Simulation summary

GaAsO₄ (C222₁, no. 20)
functional: r2SCAN
B0: 19 GPa

WNi₂Pd₂ (Cm, no. 8)
functional: PBEsol
B0: 249 GPa

Sr₄Mg₂BiAsSb₂ (Pm, no. 6)
functional: PBEsol
B0: 33 GPa

MgCuNi₂C (P4/mmm, no. 123)
functional: r2SCAN
B0: 173 GPa

Ti4B3C (Cm)
functional: PBEsol
B0: 233 GPa

HfPdAgCd (F4̄3m, no. 216)
functional: HSE06
B0: 128 GPa

ZrTaMo2 (Fm-3m)
functional: PBEsol
B0: 201 GPa

Sc3ZrCu2 (P4/mmm)
functional: PBEsol
B0: 88 GPa

ordered HgS₀.₇₅Te₀.₂₅ (Pmn2₁, no. 31)
functional: PET-OMat-S (machine-learned potential)
B0: 44 GPa

CsAg₂ScP₂O₈ (P3̄m1, no. 164)
functional: SevenNet-l3i5 (machine-learned potential)
B0: 72 GPa

BaPt₂In (R3̄m, no. 166)
functional: PBEsol
B0: 63 GPa

MoAs₂ (C2/m, no. 12)
functional: PET-OMAD-S (machine-learned potential)
B0: 144 GPa

Hg₄RhNi (I4/mmm, no. 139)
functional: PBEsol
B0: 105 GPa

In3P2Sb (Cm)
functional: PET-OMAD-S (machine-learned potential)
B0: 54 GPa

Ra₃Sr₃Se₂O₄ (P1̄, no. 2)
functional: PBEsol
B0: 30 GPa

PdBi2 (Pa-3)
functional: PBEsol
B0: 85 GPa